DFT results

r²SCAN gives tetragonal Sr2Pt3GaAl4 (P-4m2, no. 115) a hyperbolic bandwidth of 0.00 eV and a ⟨ε2^inter⟩ (800–2500 nm) of 35. r²SCAN gives tetragonal La2Pd4AgZn3 (P-4m2, no. 115) a hyperbolic bandwidth of 0.00 eV and a ⟨ε2^inter⟩ (800–2500 nm) of 43. r²SCAN gives monoclinic Sc2NiSi (P21/m, no. 11) a hyperbolic bandwidth of 0.00 eV and a ⟨ε2^inter⟩ (800–2500 nm) of 36. r²SCAN gives orthorhombic LaCu2Al3 (Cmcm, no. 63) a hyperbolic bandwidth of 0.00 eV and a ⟨ε2^inter⟩ (800–2500 nm) of 50. r²SCAN predicts that rhombohedral Ba2Mg6ZnAl (R-3m, no. 166) has a hyperbolic bandwidth of 0.00 eV and a ⟨ε2^inter⟩ (800–2500 nm) of 43. r²SCAN gives tetragonal Sc4NiPd3 (P4/mmm, no. 123) a hyperbolic bandwidth of 0.00 eV and a ⟨ε2^inter⟩ (800–2500 nm) of 11. r²SCAN gives orthorhombic Nb2PdPt (Cmmm, no. 65) a hyperbolic bandwidth of 0.00 eV and a ⟨ε2^inter⟩ (800–2500 nm) of 39. r²SCAN gives Ca2Al3Ge (R-3m) a hyperbolic bandwidth of 0.00 eV and a ⟨ε2^inter⟩ (800–2500 nm) of 39. r²SCAN predicts that tetragonal MgZrPt4Zn2 (P4/mmm, no. 123) has a hyperbolic bandwidth of 0.00 eV and a ⟨ε2^inter⟩ (800–2500 nm) of 29. r²SCAN gives tetragonal SrPdCuAs2 (P4/nmm, no. 129) a hyperbolic bandwidth of 0.00 eV and a ⟨ε2^inter⟩ (800–2500 nm) of 35. r²SCAN predicts that tetragonal CaY5Ag4 (P4/mmm, no. 123) has a hyperbolic bandwidth of 0.00 eV and a ⟨ε2^inter⟩ (800–2500 nm) of 33. r²SCAN gives orthorhombic Pd3PtZn4 (Pmmm, no. 47) a hyperbolic bandwidth of 0.00 eV and a ⟨ε2^inter⟩ (800–2500 nm) of 18. r²SCAN gives monoclinic Y4Pt3Cu (Pm, no. 6) a hyperbolic bandwidth of 0.00 eV and a ⟨ε2^inter⟩ (800–2500 nm) of 37. r²SCAN+rVV10 gives tetragonal In2GaTe4 (I-42m, no. 121) a hyperbolic bandwidth of 0.04 eV and a ⟨ε2^inter⟩ (800–2500 nm) of 1.5. r²SCAN gives Sr2MgAg4Ge3 (P-4m2) a hyperbolic bandwidth of 0.00 eV and a ⟨ε2^inter⟩ (800–2500 nm) of 30. r²SCAN gives tetragonal Ca2Pd5Ga2Al (P4/mbm, no. 127) a hyperbolic bandwidth of 0.00 eV and a ⟨ε2^inter⟩ (800–2500 nm) of 47.